Calculated properties

| Compound | Symmetry | Case | Method | Remark | Result |
|---|---|---|---|---|---|
| monoclinic Sr3Al2As4 | C2/c, no. 15 | - | GGA-PBEsol | - | V/N 26 Å3/atom |
| tetragonal TiV2N | P4/nmm, no. 129 | Mn substitutional on Ti, 1 out of 8 | r2SCAN meta-GGA | doubtful | density of states within about 0.4 eV of the Fermi energy 0.682 states/eV per atom; spin polarisation near the Fermi level -0.56 %; total spin moment per cell 3.091 μ_B; maximum local spin moment 3.596 μ_B |
| pyrochlore Mn2Sb2O7 | - | N substitutional on O (4-fold site), 1 out of 28 | GGA-PBEsol | not the ground state | ΔE_sub 3.7 eV |
| rhombohedral Cd3Zn2SSe4(11-20) slab | R3m, no. 160 | 4.1 Å thin film | HSE06 hybrid DFT | - | surface formation energy 0.3 J m-2 |